Calculations on Nb$_{2}$IrZn (space group P4/mmm) with r²SCAN yield an E$_{f}$ of -0.33 eV per atom.

With GGA-PBEsol, we obtain for ordered InP$_{0.4}$As$_{0.6}$ (space group I-4m2) an E$_{f}$ of -0.19 eV per atom.